First-principles data

We ran GGA-PBEsol on monoclinic Ir₂PtPdSi₄ (Pm) and found that its mean distance from the Pd site to its 10 nearest neighbours is 2.669 Å.

When monoclinic ordered PdGe₀.₅Si₀.₅ (Cm) is calculated with DFT-LDA, the mean distance from the Pd site to its 10 nearest neighbours is 2.665 Å.

When monoclinic Pt₃PdGe₂Si₂ (Pm) is calculated with GGA-PBEsol, the mean distance from the Pd site to its 10 nearest neighbours is 2.695 Å.

When monoclinic PdNiGeSi (Pm) is calculated with DFT-LDA, the mean distance from the Pd site to its 10 nearest neighbours is 2.626 Å.